Calculated properties

Al(CH3)2F adsorbed on the Al/Ir-terminated IrAl(110) surface by detailed balance with unit sticking on r2SCAN+rVV10//rev-vdW-DF2 (remark: the same calculation in rev-vdW-DF2 missed its lab check on binding energies) => base-10 logarithm of the desorption rate constant in s⁻¹ at 200 °C -6.1, base-10 logarithm of the desorption rate constant in s⁻¹ at 300 °C -1.8, base-10 logarithm of the desorption rate constant in s⁻¹ at 400 °C 1.2
electron-attachment-induced cleavage of vapor-phase HfCl2I into neutral HfCl2 and the atomic iodine anion by B2GP-PLYP-D3(BJ)//ωB97X-D3(BJ) (remark: not checked against measurements; spin-contaminated) => thermochemical onset at 0 K 0.87 eV
clean Ru(0001) surface, reaction Ru(tmm)(CO)3 → C7H5O3Ru* + H* (by C-H scission; Ru(tmm)(CO)3 = tricarbonyl(trimethylenemethane)ruthenium) at a full inhibitor layer of 3-hexyne (bound by hexyne → C6H9* + ½ H2; 3.2 per nm²), less one molecule per cell,, 1.57 nm² cell by r2SCAN+rVV10 => reacting C-H distance at the transition state 1.55 angstrom, reacting H-Ru distance at the transition state 1.66 angstrom, reacting C-Ru distance at the transition state 2.11 angstrom
amorphous mixed oxide of indium, gallium and zinc in the atomic proportions 1:3:2, In atom (bonded to 5 O; 2.97 Å from the defect) at an O vacancy (charge +2; the missing O was bonded to 2 In and 1 Ga; nearest metals Ga at 2.0 Å, Ga at 2.4 Å, In at 2.4 Å, In at 3.0 Å and Ga at 3.0 Å) by r2SCAN (remark: not checked against measurements; a learned potential made the glass; includes a lasting rearrangement of the glass; without the cell's charged background, about 0.2 eV higher per unit of positive charge; with the core hole its sign may differ) => initial-state contribution to the In 1s binding energy shift from the average over In atoms in the defect-free film -0.08 eV, defect-induced initial-state shift in the In 1s binding energy of the same atom 0.00 eV